DFT results

formula; space group; system; method; remark; result
Mo2SSe3; P3m1, no. 156; under uniaxial strain of +1.2% in the [0001] direction; PET-OMAD-S+D3(BJ) (machine-learned potential); -; "strain energy per atom 0.679 meV per atom; applied uniaxial stress (σ > 0 for tension) 0.987 GPa"
cubic BaZrO3; Pm-3m; +1.2% uniaxial strain along [001]; MACE-MPA-0 (machine-learned potential); -; "strain energy per atom 1.649 meV per atom; applied uniaxial stress (σ > 0 for tension) 2.809 GPa"
Sn4S3Se5; Cm; -3% biaxial strain in the (010) plane; rev-vdW-DF2; -; "strain energy per atom 11.14 meV per atom; average in-plane stress (σ_xx + σ_yy)/2 (tensile > 0) -2.429 GPa"
Cu4Zn4AsP3; P-43m, no. 215; under biaxial strain of +3% in the (001) plane; PET-OMAD-S (machine-learned potential); -; "strain energy per atom 5.235 meV per atom; average in-plane stress (σ_xx + σ_yy)/2 (tensile > 0) 2.006 GPa"
Cu7Al; R-3m, no. 166; -2.4% (11-20) biaxial strain, out-of-plane dimension fixed; PET-MAD-S 1.6 (machine-learned potential); -; "strain energy per atom 14.11 meV per atom; average in-plane stress (σ_xx + σ_yy)/2 (tensile > 0) -8.382 GPa"
Cd3ZnTe2Se2; Cmm2, no. 35; under uniaxial strain of +0.75% in the [010] direction; PET-OMAD-S (machine-learned potential); -; "strain energy per atom 0.231 meV per atom; applied uniaxial stress (σ > 0 for tension) 0.337 GPa"
Ba2Fe4P3Br3; Amm2, no. 38; +3% [100] uniaxial strain, lateral dimensions fixed; DFT (PBEsol); doubtful; strain energy per atom 5.069 meV per atom
FeCo5; Cm, no. 8; strained +1.8% in shear between [001] and [010]; EAM (force field); -; "strain energy per atom 0.487 meV per atom; τ 0.881 GPa"
GaBP2; P3m1, no. 156; +2% (0001) biaxial strain, out-of-plane dimension fixed; PW91; -; "strain energy per atom 9.398 meV per atom; average in-plane stress (σ_xx + σ_yy)/2 (tensile > 0) 4.498 GPa"
Pb2SnTiO6; Pmm2, no. 25; under biaxial strain of +1.6% in the (001) plane; DFT (PBE); -; "strain energy per atom 3.173 meV per atom; average in-plane stress (σ_xx + σ_yy)/2 (tensile > 0) 1.680 GPa"
Rb2K3Cl5; C2/m; +1% biaxial strain in the (001) plane; SevenNet-0+D3(BJ) (machine-learned potential); -; "strain energy per atom 0.548 meV per atom; average in-plane stress (σ_xx + σ_yy)/2 (tensile > 0) 0.308 GPa"
In5P3As2; R3m; +2.4% biaxial strain in the (0001) plane, other dimensions held; GFN1-xTB (tight binding); -; "strain energy per atom 12.96 meV per atom; average in-plane stress (σ_xx + σ_yy)/2 (tensile > 0) 3.031 GPa"
LuTaO4; P2/c; -0.75% uniaxial strain along [100]; DFT (PBE); -; "strain energy per atom 0.343 meV per atom; applied uniaxial stress (σ > 0 for tension) -1.133 GPa"
Li2CdSiTe4; I-4, no. 82; strained +4.5% in shear between [100] and [001]; DFT (PBEsol); doubtful: it includes the strain energy of another functional's geometry; strain energy per atom 2.873 meV per atom
ZnAl2O4 spinel; Fd-3m, no. 227; +2.25% [111] uniaxial strain, lateral dimensions fixed; SevenNet-l3i5 (machine-learned potential); -; "strain energy per atom 5.525 meV per atom; applied uniaxial stress (σ > 0 for tension) 7.952 GPa"
InGaZnO4; R3m, no. 160; under biaxial strain of -0.75% in the (0001) plane; PET-OMAD-S+D3(BJ) (machine-learned potential); -; "strain energy per atom 1.113 meV per atom; average in-plane stress (σ_xx + σ_yy)/2 (tensile > 0) -2.111 GPa"
cubic GaSb; -; under biaxial strain of -1% in the (001) plane; DFT (PBEsol); -; "strain energy per atom 1.749 meV per atom; average in-plane stress (σ_xx + σ_yy)/2 (tensile > 0) -0.895 GPa"
Ru3Ir2Co; C2/m, no. 12; +1% (100) biaxial strain, out-of-plane dimension fixed; PET-OMat-S (machine-learned potential); -; "strain energy per atom 5.611 meV per atom; average in-plane stress (σ_xx + σ_yy)/2 (tensile > 0) 6.443 GPa"
GeSi2; Cm, no. 8; under biaxial strain of +0.75% in the (001) plane; GFN1-xTB (tight binding); -; "strain energy per atom 1.016 meV per atom; average in-plane stress (σ_xx + σ_yy)/2 (tensile > 0) 0.954 GPa"
Ru2Ir5Co5; P3m1; +3% biaxial strain in the (10-10) plane; PET-OMat-S (machine-learned potential); -; "strain energy per atom 32.01 meV per atom; average in-plane stress (σ_xx + σ_yy)/2 (tensile > 0) 12.42 GPa"
Ta2NbMoP4; P3m1, no. 156; under biaxial strain of +3% in the (0001) plane; PET-OMAD-S (machine-learned potential); -; "strain energy per atom 18.88 meV per atom; average in-plane stress (σ_xx + σ_yy)/2 (tensile > 0) 6.497 GPa"
TaWMo2; P2/m, no. 10; +2% (001) biaxial strain, out-of-plane dimension fixed; PET-OMAD-S (machine-learned potential); -; "strain energy per atom 21.01 meV per atom; average in-plane stress (σ_xx + σ_yy)/2 (tensile > 0) 10.15 GPa"
Al3PAs2; P3m1; -1% uniaxial strain along [11-20]; GFN1-xTB (tight binding); -; "strain energy per atom 0.599 meV per atom; applied uniaxial stress (σ > 0 for tension) -0.899 GPa"
Mg2ZnO3; P-3m1, no. 164; under uniaxial strain of -1.2% in the [0001] direction; SevenNet-l3i5+D3(BJ) (machine-learned potential); -; "strain energy per atom 1.048 meV per atom; applied uniaxial stress (σ > 0 for tension) -2.942 GPa"